Calculations on Cr2Mn3Al [P4/mmm] with GGA-PBEsol yield a N(E) within ~0.2 eV of EF of 0.701 states/eV per atom, a G_Hill of 137.7 GPa, a VRH-averaged elastic modulus E of 349.4 GPa, a single-crystal elastic constant C11 of 465.2 GPa, a single-crystal elastic constant C12 of 160.9 GPa and a single-crystal elastic constant C13 of 149.5 GPa. Calculations on the (11-20) surface of Hf4GaGeC2 [P-6m2] (6.5 Å film) with r²SCAN yield a surface energy γ of 2.3 J/m^2. Calculations on a neutral Cd interstitial in Cd5HgS3Se3 [P3m1] (36-atom cell) with HSE06@PBE yield a computed widest band gap in the vicinity of the Fermi level of 1.369 eV and a computed HOMO-LUMO gap of 1.369 eV. With GGA-PBEsol, we obtain for a neutral In vacancy (6-fold site) in AuAg4In7 [Amm2] (24-atom cell) a N(E) within ~0.4 eV of EF of 0.373 states/eV per atom. With r2SCAN+D3(BJ), we obtain for Se3S5 [P1] a conduction-band effective mass of 0.67 m₀. With r²SCAN, we obtain for neutral interstitial O (Oᵢ) in Sr₂Pd₃InGe₄ [P-4m2] (30-atom simulation cell) a maximum atomic displacement in the host lattice of 0.256 Å. With HSE, we obtain for substitutional P on the C site (PC) in Ti₄SiC₂S [P-6m2] (site fraction 1/8) a substitution energy E_sub of 1.2 eV. With r²SCAN, we obtain for the (010) surface of InAuZrTe3 [Cmcm] (14.9 Å film) a mean nearest-neighbour (NN) spacing of 2.869 Å, a height difference between the highest and lowest nuclei in the film of 14.08 Å and a minimum distance between any two atoms of 2.707 Å. Calculations on V7WMo4Pd4 [I4mm] with PET-MAD-S 1.6 (machine-learned potential) yield a B0 of 178 GPa. With BEEF-vdW, we obtain for a (001)-cut slab of TaPt₂ (~10 Å thick, outermost Pt replaced by Ni) an electron work function of 4.7 eV. Calculations on MgIn₂Ga [I-4m2] with r2SCAN+D4 yield a N(E) within ~0.2 eV of EF of 0.355 states/eV per atom and an average Fermi velocity of 13.12 10⁵ m/s. Calculations on Ni₁₀Au₂InCo₃ [Pmmm] with HSE yield a N(E) within ~0.4 eV of EF of 0.287 states/eV per atom, a near-EF spin polarization of -28.16 % and a highest spin moment of any atom of 2.259 μB. Calculations on substitutional Ir on the Si site (IrSi) in wurtzite SiC (dopant: Ir, 4.17%) with r2SCAN+D3(BJ)-ATM yield a net spin magnetization integrated over the cell of 1 μB and a highest spin moment of any atom of 0.272 μB. Calculations on substitutional Ge on the Si site (GeSi) in LaRh₆Si₃Sb [P-6m2] (site fraction 1/9) with HSE yield a substitution energy E_sub of 0.4 eV. Calculations on substitutional Ti on the Co site (TiCo) in CoPt₃ [Pm-3m] (dopant: Ti, 11.1%) with GGA-PBEsol yield a N(E) within ~0.4 eV of EF of 1.296 states/eV per atom, a near-EF spin polarization of -41.36 %, a net spin magnetization integrated over the cell of 22.48 μB and a highest spin moment of any atom of 1.958 μB. With r²SCAN, we obtain for Mg₄GaPb [P4/mmm] a B0 of 44 GPa. Calculations on the (11-20) surface of In3GaAsSb3 [R3m] (8.9 Å film) with r²SCAN yield an ionization potential of 4.9 eV. With r²SCAN, we obtain for substitutional W on the Sc site (WSc) in YSc₂Pt₉ [P4/mmm] (site fraction 1/4) a substitution energy E_sub of 3.1 eV. With HSE, we obtain for Cs2MnSnTe4 [Fddd] a computed E_gap of 1.2 eV. With HSE, we obtain for Au substituting for Cd (site 2 of 2) in Cd2InAl3O8 [Cm] (1 in 4) a lattice parameter b of 3.181 Å, a length of lattice vector c of 5.546 Å and a volumetric strain based on volume per atom of -0.649 %. With DFT-LDA, we obtain for BaTlAs [P3m1] a conduction-band effective mass of 0.27 m₀. Calculations on the (010) surface of Zr2NiSi2 [C2/m] (7.7 Å film) with r²SCAN yield a mean nearest-neighbour (NN) spacing of 2.455 Å, a height difference between the highest and lowest nuclei in the film of 6.082 Å and a minimum distance between any two atoms of 2.213 Å. Calculations on neutral interstitial Al (Alᵢ) in In₅Al₂P₄Sb₃ [Cm] (42-atom simulation cell) with r²SCAN yield a maximum atomic displacement in the host lattice of 1.063 Å. With HSE, we obtain for the Au₄Cu₃ (100) surface [I4/mmm] (7.3 Å thick layer) a N(E) within ~0.2 eV of EF of 0.233 states/eV per atom.